DFT results

Q: What does r2SCAN+rVV10 give for In5P3S3 [Pmm2]?
A: The K0 is 43 GPa.

Task: estimate the TASK result for Ga4SnO8 [C2/m].
Answer: theoretical Eg^dir − Eg (TASK) 0.02 eV

Q: What does HSE06 hybrid DFT give for Sr3HoRhO6 [R-3c] (remark: 4f levels left out)?
A: The theoretical minimum vertical gap between the valence and conduction bands is 4.18 eV.

Task: estimate the r2SCAN meta-GGA result for the Y10Sn3Sb3(0001) surface [P-62m].
Answer: γ_surf 1.0 J m-2